DFT results

SevenNet-l3i5 (machine-learned potential) run on FePdPt2 [P4/mmm] finished: highest zone-center phonon frequency of the computed cell = 240.2 cm^-1, enthalpy of mixing ΔH_mix from the Pm-3m end members FePt3 and FePd3 = -7.871 meV per atom
rVV10 run on ordered Ga0.625Al0.375Te0.125Se0.875 [P3m1] finished: elastic tensor component C33 = 37.50 GPa, elastic tensor component C44 = 8.46 GPa, ν_VRH = 0.265